Computed values

compound; case; functional; remark; initial-state Zn 1s binding-energy shift (relative to its element's mean in the defect-free film) [eV]; initial-state Zn 1s binding-energy shift (relative to the same atom without the defect) [eV]
amorphous In-Ga-Zn-O (In:Ga:Zn = 1:3:6); "Zn atom (neighbours O at 2.00, 2.04 and 2.10 Å; H at 1.64 Å; nearest metal Zn at 2.62 Å; 1.64 Å from the defect) at interstitial H (charge -1; as H on metal; nearest metals Zn at 1.6 Å, Zn at 1.7 Å, Zn at 2.9 Å, Zn at 3.1 Å and Zn at 3.2 Å)"; r2SCAN; "not checked against measurements; a learned potential made the glass; usually not the lowest form at this charge; includes a lasting rearrangement of the glass; without the cell's charged background, about 0.2 eV higher per unit of positive charge; with the core hole its sign may differ"; 0.95; 0.67
amorphous gallium zinc oxide with an atomic Ga:Zn ratio of 1:1; "Zn atom (bonded to 3 O and 1 H; to 4 O without the defect; 1.72 Å from the defect) at interstitial H (charge -1; as H on metal; nearest metals Zn at 1.7 Å, Zn at 1.7 Å, Zn at 3.2 Å, Ga at 3.3 Å and Ga at 3.3 Å)"; r2SCAN; "not checked against measurements; a learned potential made the glass; usually not the lowest form at this charge; without the cell's charged background, about 0.2 eV higher per unit of positive charge; with the core hole its sign may differ"; -0.27; 0.09
amorphous indium zinc oxide with an atomic In:Zn ratio of 1:2; "Zn atom (bonded to 4 O; 2.34 Å from the defect) at interstitial H (charge +1; as a hydroxyl; nearest metals Zn at 2.3 Å, Zn at 2.4 Å, In at 2.5 Å, Zn at 2.5 Å and Zn at 2.6 Å)"; r2SCAN; "not checked against measurements; a learned potential made the glass; without the cell's charged background, about 0.2 eV higher per unit of positive charge; with the core hole its sign may differ"; -0.11; 0.17
amorphous indium zinc oxide with an atomic In:Zn ratio of 1:3; "Zn atom (bonded to 3 O and 1 H; to 4 O without the defect; 2.14 Å from the defect) at an O vacancy holding one H (charge +1; as H on metal; the missing O was bonded to 4 Zn; nearest metals Zn at 1.9 Å, Zn at 2.0 Å, Zn at 2.1 Å, Zn at 2.7 Å and Zn at 3.4 Å)"; r2SCAN; "not checked against measurements; a learned potential made the glass; without the cell's charged background, about 0.2 eV higher per unit of positive charge; with the core hole its sign may differ"; 0.97; 0.87